Calculated properties

- AlH3F(a) → AlH2F(a) + H(a) on the Al-terminated (110) face of Al3Ti: r2SCAN+rVV10//rev-vdW-DF2 (remark: this method puts whole depositions too far uphill) ΔrE for separately adsorbed species -0.10 eV
- Cl substituting for Mo at the (112)[1-10] symmetric tilt grain boundary in C11b MoSi2, 4.89 solute atoms per nm²: LAK + Landauer transport (remark: the same calculation in r2SCAN missed its lab check on pure metals' clean boundaries; the solute changed the boundary's structure; may not be converged; sensitive to the cell, as the crystal has few channels) segregation-induced change in GB specific resistance 76.7 fΩ m², area-normalized resistance 93.0 fΩ m², mean probability of electron backscattering at the interface 91.5 %, Landauer conductance per unit cross-sectional area 0.009840 ×10¹⁵ S/m²
- alpha-titanium, diffusion of Ti-site Ru via Ti vacancies, path: the lowest for long-range travel: PBEsol (remark: a rival form or path lies close; this method missed its lab check) pressure derivative of the migration barrier, dE_m/dP 0.2 Å^3, strain derivative of the migration barrier for biaxial strain in the (001) plane (tensile positive) 4 meV/%, min. dE_m/dε over orientations (uniaxial stress ∥ [100], tensile ε > 0) -35 meV/%, (∂Em/∂ε)_max over orientations, uniaxial stress along [100], tension positive 50 meV/%
- amorphous In-Ga mixed oxide with a molar In-to-Ga ratio of 1:2, O atom (bonded to 3 Ga; to 1 In and 2 Ga without the defect; 2.05 Å from the defect) at interstitial H (charge -1; as a hydroxyl; nearest metals In at 2.6 Å, In at 2.7 Å, Ga at 2.9 Å, Ga at 3.0 Å and Ga at 3.2 Å): LAK on r2SCAN geometries (remark: such values missed their lab check; a learned potential made the glass; metals trap two of the electrons, and in HSE06 such forms are almost never as stable as charge +1; includes a lasting rearrangement of the glass) C_Q(¹⁷O) 4.32 MHz
- reaction IrClBr2⁺(g) → IrBr2(g) + Cl⁺(g): ωB97M-V//ωB97X-D3(BJ) (remark: not checked against measurements; a ground state's spin is unsure) E_diss at 0 K 5.97 eV
- the aqueous cleavage of the Si-Si bond of Si(SiH3)(OH)2-SiH3 (a cluster model of silicon) by acid hydrolysis with H3O⁺, 3 further explicit waters, etchant at 1 mol/L, an alternative to the lowest path found, associative path: PBE0-D3(BJ)/SMD//B3LYP-D4 (remark: this method missed its lab check; probably too high, as the hydronium must stay beside the bond) effective activation Gibbs energy at 25 °C (maximum rise above the lowest preceding minimum, reactants included) 144.0 kJ/mol
- hydroxylated monoclinic HfO2(-111) surface (2.3 terminal OH/nm², 2.3 bridging OH/nm²), C atom (in C2H5S; bonded to 2 H, C and S) of the adsorbed product of the step OH* + EtSH → SEt* + H2O, coverage 0.76 per nm²: r2SCAN on r2SCAN+rVV10 geometries (remark: the product may have lower forms) C Bader charge (ground state) -0.08 e, q_Bader(C) with the core hole (hole charge included) -1.09 e, extra electrons in the adsorbate's Bader volumes with the core hole relative to the ground state (overestimate of charge transfer) 0.24
- bare molybdenum(110), reaction Ru(tmm)(CO)3 → C7H5O3Ru* + H* (by C-H scission; Ru(tmm)(CO)3 = tricarbonyl(trimethylenemethane)ruthenium) at a full inhibitor layer of acetic acid (bound by AcOH → C2H3O* + O* + ½ H2; 3.9 per nm²), less one molecule per cell,, 1.54 nm² cell: rev-vdW-DF2//r2SCAN+rVV10 (remark: not checked against measurements; no path to this product was searched) reaction energy from the separated reactants to the adsorbed products -0.48 eV